a-SiO2 (4.1 OH/nm²), band of the Si-O stretch of OH bonded to Si (mixed with the motion of the slab's own bonds; the higher in wavenumber of 2 such; one mode per cell) at the reacting site before the step O-H* + O-Si(nPr)Cl2* → (O)2Si(nPr)Cl* + HCl (earlier: Si(nPr)Cl3 binds at O-H and loses Cl as HCl), 1.5 nm² supercell; GGA-PBEsol (remark: not checked against measurements; one small patch, and a learned potential made the glass); IR intensity per cell with the field normal to the surface 5.6 km/mol
β-Si3N4(0001) with 6.0 NH2 and 6.0 NH per nm², band of the symmetric N-H stretch of weakly hydrogen-bonded NH2 bonded to Si (3 modes per cell) at the reacting site before the step N-H* + Ru(EtCp)(dmpd) → N-Ru(EtCp)* + Hdmpd (dmpd = 2,4-dimethylpentadienyl), 1.5 nm² cell; GGA-PBEsol (remark: not checked against measurements; rough, from few k-points); infrared intensity per cell, sum of the two in-plane polarizations 740 km/mol